Calculated properties

F₆LiNaW (C2/c, no. 15) was studied in r2SCAN+U, where its electron mass (along b) equals 20 m_e. Within DFT (r2SCAN), Cu₄Sr₅ (P6₃/mcm, no. 193) is found to have an absorption of a small sphere in water (400 to 700 nm) of 42 μm²/μm³ and an absorption of a small sphere in water (700 to 1350 nm) of 5.5 μm²/μm³. Within hybrid DFT (HSE06), STeY (Immm, no. 71) is found to have a calculated band gap with spin-orbit coupling of 0.00 eV. Ag₄BaSe₃ (Cmcm, no. 63) was studied in DFT (r2SCAN), where its bulk over shear modulus equals 5.92, its longitudinal sound speed equals 2.90 km/s, its transverse sound speed equals 1.08 km/s, its mean sound speed equals 1.22 km/s, its Debye temperature equals 126 K and its minimum lattice thermal conductivity equals 0.34 W/(m K).